crystal	case	method	remark	result
free-standing HfO2 slab (parent phase: polar orthorhombic Pca21, orientation: (011), cation layers: 6)	polar axis c, with 1 × (F⁻ added on the positive face and O replaced by F on the negative face) per 37 Å² cell	r2SCAN+rVV10	not checked against measurements	layer-averaged cation Bader charge (cation layer 1, numbered from the positive face of the polarisation) 2.63 e; layer-averaged cation Bader charge (cation layer 2, numbered from the positive face of the polarisation) 2.64 e; layer-averaged cation Bader charge (cation layer 3, numbered from the positive face of the polarisation) 2.66 e; layer-averaged cation Bader charge (cation layer 4, numbered from the positive face of the polarisation) 2.65 e; layer-averaged cation Bader charge (cation layer 5, numbered from the positive face of the polarisation) 2.68 e; layer-averaged cation Bader charge (cation layer 6, numbered from the positive face of the polarisation) 2.61 e
C in place of one Ru atom 1.3 Å below the Al-terminated RuAl(100) surface	C relaxes off the site	rev-vdW-DF2	-	h_C above the clean-surface top atomic plane 0.72 Å; C displacement from the ideal lattice site 1.98 Å; C–Al nearest-neighbour distance 2.02 Å; net charge on carbon (Bader partitioning) -2.62 e; maximum host-atom displacement 0.24 Å
aqueous cleavage of the Zn-O bond of Zn(OH)(H2O)2-OZn(OH)(H2O)2 (a cluster model of an oxide of In, Ga, Zn or Sn, such as IGZO or ITO) by two HF	3 further explicit waters, etchant at 1 mol/L, its parts already together, a path on which the metal first binds the new group	LC-ωPBE-D3(BJ)/SMD//B3LYP-D4	this method missed its lab check; includes the metal's uptake of water; the metal may hold too few waters; forms with a further bridge, which can be much lower, were left out	G(product complex) − G(separated reactants) at 25 °C -55.8 kJ/mol
amorphous InGaZnO4 (cooled at 270 K/ps)	O atom (bonded to 1 In, 1 Ga and 2 Zn; 3.98 Å from the defect) at interstitial H (charge -1; as H on metal; nearest metals Zn at 1.6 Å, In at 2.1 Å, Ga at 2.3 Å, Ga at 2.9 Å and Ga at 3.0 Å)	HSE06 on r2SCAN geometries	such values missed their lab check; a learned potential made the glass; usually not the lowest form at this charge	¹⁷O C_Q 1.96 MHz
reaction Rh(CH2CHCHCH2)(Cp)* + O* → Rh(CH2CHCCH2)(Cp)* + OH* on Rh(211)	-	r2SCAN+rVV10//rev-vdW-DF2	the same calculation in rev-vdW-DF2 missed its lab check; the slab's lower magnetic state isn't used	ETS − EIS, with the reactants adsorbed separately as the initial state 1.28 eV
the gas-phase ion-pair formation e⁻ + HfCpMe3 → HfCpMe2⁺ + CH3⁻ + e⁻	-	ωB97M-V//ωB97X-D3(BJ)	not checked against measurements	thermochemical onset at 0 K 9.30 eV
gas-phase ion-pair dissociation e⁻ + GeFCl → GeCl⁺ + F⁻ + e⁻	-	r2SCAN-D4//ωB97X-D3(BJ)	not checked against measurements	thermochemical onset at 0 K 9.64 eV
GaN	Cd substitutional on Ga (CdGa), charge -1	r²SCAN	-	on-site IFC of Cd (softest axis) 12.8 eV/Å²; middle eigenvalue of the on-site force-constant matrix of Cd 12.8 eV/Å²; maximum principal value of the onsite force-constant tensor Φii of the cadmium atom 12.9 eV/Å²
an isolated pair of neutral Li and Na atoms	lowest electronic state found, spin-unrestricted	scalar-relativistic Hartree-Fock	unlike r2SCAN's	net number of unpaired spins at a separation of 0.1 Å 2; net number of unpaired spins at a separation of 0.125 Å 2; net number of unpaired spins at a separation of 0.15 Å 2; net number of unpaired spins at a separation of 0.45 Å 2
AlN(0001), with OH on three in four of the top Al atoms and H2O on the rest	etch step *Al + *OH + HF(g) → *Al-F + H2O(g) (HF turning OH into H2O), 1.00 nm² cell	r2SCAN+rVV10	the polar slab has an unscreened field; the surface is metastable, as it has a lower form	ΔZPE of the transition state relative to the separated reactants 0.08 eV; difference in zero-point vibrational energy between the separated products and the separated reactants 0.00 eV
a free-standing (001) film of 4 cation layers cut from polar orthorhombic (Pca21) Hf0.5Zr0.5O2	polar axis c, Hf and Zr in alternate planes, with 2 H2O taken up on each face and 1 × (H⁺ taken off on the positive face and H⁺ added on the negative face) per 26 Å² cell	r2SCAN+rVV10	not checked against measurements	σ_surf along the 5.04 Å cell vector (tension-positive convention) 0.10 N/m; in-plane surface stress normal to the 5.04 Å lattice vector (positive = tensile) -1.32 N/m; absolute shear surface stress along the 5.04 Å lattice vector 1.01 N/m
a-Si3N4 surface bearing 4.3 NH2 groups and 4.3 NH groups per nm²	reaction [C5H7O2]* + HfCl4 → Cl* + [C5H7O2]HfCl3 at a full inhibitor layer of acetylacetone (enol) (bound by Hacac + NH2* → C5H7O2* + NH3; 3.4 per nm²), less one molecule per cell,, 1.16 nm² cell	ωB97M-V//r2SCAN+rVV10	not checked against measurements; an unconfirmed saddle; its edge-sharing tetrahedra may be unusually reactive; one patch of a glass that a learned potential made; the slab has a lower form	transition-state energy relative to the separated reactants 0.40 eV; energy barrier with respect to the adsorbed state 1.96 eV
the gas-phase reaction GaCl3(thf) → GaCl3 + THF	thf: tetrahydrofuran	PBE0-D3(BJ)	-	Ga-O bond length to the leaving ligand in the reactant 2.003 Å; cumulative Wiberg-Mayer bond order of the leaving ligand to the remaining fragment 0.37; inverse compliance constant of the breaking bond 116 N/m; total Bader charge of the departing ligand in the reactant complex 0.10 e; electronic dissociation energy to unrelaxed fragments 148 kJ/mol
reaction Ti(NH3)CpCl3* → Ti(NH2)CpCl3* + H* on N/Ti-terminated TiN(100)	-	optB88-vdW//rev-vdW-DF2	the same calculation in rev-vdW-DF2 missed its lab check	reaction barrier measured from the adsorbed reactant 0.57 eV
non-crystalline In–Ga–Zn oxide with [In]:[Ga]:[Zn] = 5:1:3	O atom (bonded to 4 In; 2.81 Å from the defect) at interstitial H (charge -1; as H on metal; nearest metals In at 1.8 Å, Ga at 2.0 Å, Ga at 2.6 Å, Zn at 2.8 Å and In at 3.4 Å)	HSE06 on r2SCAN geometries	such values missed their lab check; a learned potential made the glass; usually not the lowest form at this charge	¹⁷O C_Q -2.56 MHz
the gas-phase dissociative ionization e⁻ + Sr(OH) → Sr⁺ + OH + 2 e⁻	-	ωB97M-V//ωB97X-D3(BJ)	not checked against measurements	thermochemical onset at 0 K 9.69 eV
Ru35Al65 in amorphous form	melt-quenched	LDA on PBEsol geometries	one sample is partly crystalline; a learned potential made the glass	density of states at the Fermi energy N(EF) 0.38 states/(eV atom)
pristine Ru(0001)	reaction C2H5S* → C2H5* + S* at a full inhibitor layer of ethanethiol (bound by EtSH → C2H5S* + ½ H2; 6.3 per nm²), 1.57 nm² cell	transition-state theory on r2SCAN+rVV10	this method missed its lab check on layers' densities and losses; the products may lie far above their lowest places	common logarithm of the rate coefficient for the reverse process (per second) at 250 °C 5.1
low-k organosilicate glass (SiCOH) with a 2:3 CH3:Si ratio (Si27C18O45H54 supercell)	reaction Si-O + HBr → Si-Br + H-O of one molecule with one Si-O bond, at one 1.64 Å bond picked for a low product, with the attacked Si bonded to 3 O and 1 C, and the leaving O to 2 Si at an angle of 134° to the bond, at the transition state	r2SCAN+rVV10	the glass is a bond-switching model	distance between the attacked Si and the leaving O 1.93 Å; interatomic distance from the attacked Si center to the Br of the reacting molecule 2.68 Å; separation between the incoming molecule's Br and the transferred H 2.04 Å; d(O_leaving–H_transferred) 1.00 Å
Sb on In's site beside a vacancy of Se in free-standing monolayer InSe	-	HSE06	not checked against measurements	pairing energy (neutral defects, isolated defects minus complex) 1.29 eV
Ru(cyclo[C(CHCH3)CHCHCHCH])(EtCp) adsorbed on Ru/Si-terminated CsCl-type RuSi(110)	-	rev-vdW-DF2	-	C–H bond distance in the adsorbate 1.20 Å
non-crystalline In–Ga–Zn oxide with [In]:[Ga]:[Zn] = 2:1:3	H atom (of a hydroxyl; nearest O at 1.019 and 1.54 Å; its O has Zn at 2.03 Å (which has 4 O), In at 2.16 Å (5 O), In at 2.41 Å (6 O)) at interstitial H (charge +1; as a hydroxyl; nearest metals Zn at 2.4 Å, Zn at 2.4 Å, In at 2.7 Å, In at 2.8 Å and In at 2.8 Å)	HSE06 on r2SCAN geometries	such values missed their lab check, which had only other elements; a learned potential made the glass	electric quadrupole coupling constant C_Q of the ²H nucleus 0.151 MHz; quadrupolar asymmetry parameter ηQ 0.08
elementary step cyclo[CCH(O)CHCHCHCH]* → cyclo[CCH(O)CCHCHCH]* + H* on the Mo(111) surface	-	optB88-vdW//rev-vdW-DF2	the same calculation in rev-vdW-DF2 missed its lab check	reaction barrier measured from the adsorbed reactant 0.85 eV
MeOH adsorbed on α-cristobalite SiO2(101) with 2.4 OSiMe3 and 2.4 OH per nm²	coverage 0.61 per nm², intact	r2SCAN+rVV10	one of several forms of this termination	surface deformation energy 0.13 eV; deformation energy of the adsorbate 0.01 eV; adsorbate-surface interaction energy relative to the deformed fragments -0.91 eV; non-local van der Waals contribution to the adsorption energy -0.22 eV; change in vibrational zero-point energy (ZPE) due to adsorption 0.07 eV; highest harmonic wavenumber of the adsorbate 3690 cm-1